DFT results

Calculations on YPb2 (P6/mmm) with BLYP (remark: doubtful) yield a density of states at the Fermi level of 0.616 states/eV per atom. Calculations on CoBN2 (P-6m2) with r2SCAN+rVV10 yield a density of states at the Fermi level of 0.366 states/eV per atom and an avg. Fermi velocity vF of 5.903 10⁵ m/s. Calculations on Pt (ε_biax = +1.2% in the (111) plane) with BLYP yield a density of states at the Fermi level of 2.223 states/eV per atom, an avg. Fermi velocity vF of 3.579 10⁵ m/s, a ΔE vs. the undeformed cell of 2.716 meV per atom and a mean biaxial stress (tension positive) of 2.115 GPa. Calculations on ordered FeGe0.25Si0.75 (R3) with AM05 yield a density of states at the Fermi level of 0.893 states/eV per atom, a spin polarization P close to the Fermi level of 3.76 % and a maximum spin magnetic moment on a single atom of 0.124 Bohr magnetons. Calculations on MoV2TaCN3 (P3m1) (ε_biax = -2.4% in the (0001) plane) with GGA-PBEsol yield a density of states at the Fermi level of 0.282 states/eV per atom. With optB88-vdW, we obtain for NbTiS4 (Cmmm) a density of states at the Fermi level of 0.505 states/eV per atom. Calculations on zincblende Sn0.5Ge0.5 with AM05 yield a density of states at the Fermi level of 0.053 states/eV per atom. With GGA-PBE, we obtain for NbHf3C4 (Pm-3m) (4 GPa) (remark: doubtful) a density of states at the Fermi level of 0.192 states/eV per atom.